We ran DFT-r2SCAN on Pt4Si7 [R-3m] and found that its net magnetization is 0.00 Bohr magnetons per atom.

We ran DFT-r2SCAN on Co₃Ge [P6₃/mmc, hexagonal] (remark: the magnetic order is undecided) and found that its net magnetization is 1.09 Bohr magnetons per atom.

When Sc₂Si [Pnma, orthorhombic] is calculated with DFT-r2SCAN, the net magnetization is 0.00 Bohr magnetons per atom.

When ZnPt₂ [Pmma, orthorhombic] is calculated with DFT-PBEsol, the net magnetization is 0.00 Bohr magnetons per atom.

We ran r2SCAN+rVV10 on In₅LiSe₈ [P4̄2m, tetragonal] and found that its net magnetization is 0.00 Bohr magnetons per atom.

We ran DFT-r2SCAN on Nb₄Ta₂₆CsS₄ [P4/mmm, tetragonal] and found that its net magnetization is 0.00 Bohr magnetons per atom.

When Mg2NiZn2Ge [C2/m] is calculated with DFT-HSE06, the net magnetization is 0.00 Bohr magnetons per atom.

When ReTiCsN₄ [R3̄m, rhombohedral] is calculated with r2SCAN+rVV10, the net magnetization is 0.00 Bohr magnetons per atom.